Within rev-vdW-DF2, BH<sub>3</sub>* → BH<sub>2</sub>* + H* on Mo(110) precovered with 5.3 Cl/nm² (supercell area of 1.12 nm²) (remark: this method missed its lab check on clean surfaces' barriers; any barrier to entering the layer is left out) is found to have an E<sub>TS</sub> − E(gas-phase reactant) of -2.11 eV.
the reaction Ru(PhEt)(chd)* → Ru(PhEt)* + chd* on Ru(10-15) (PhEt: ethylbenzene, chd: 1,3-cyclohexadiene) was studied in rev-vdW-DF2 (remark: this method missed its lab check), where its E<sub>TS</sub> − E(gas-phase reactant) equals -5.01 eV.